MACE-MPA-0 (machine-learned potential) predicts that monoclinic calcium disulfide [C2/c] has a Voigt–Reuss–Hill shear modulus of 21.59 GPa, a polycrystalline Young's modulus (Hill) of 56.23 GPa, a Hill-averaged Poisson ratio of 0.302, a polycrystalline longitudinal sound velocity of 5.471 km/s, an aggregate shear-wave velocity V_S of 2.914 km/s and a Debye temperature Θ_D from the average sound velocity of 342.4 K.

r²SCAN predicts that GeSb4Se7 [P-3m1] (remark: doubtful: it includes the strain energy of another functional's geometry) has a ΔH_f of -0.25 eV per atom.

GGA-PBEsol gives orthorhombic Ta2Nb3Au [Cmmm] a mean atomic volume of 17.4 A^3/atom.

HSE06 predicts that InTaO4 [Cmcm] (-2.4% biaxial strain in the (001) plane, other dimensions held) has a calculated minimum direct band gap of 5.146 eV, an orientationally averaged effective hole mass (harmonic average) of 1.342 m_0, a strain energy per atom of 11.62 meV/atom and a half-trace of the in-plane stress tensor (compression negative) of -5.311 GPa.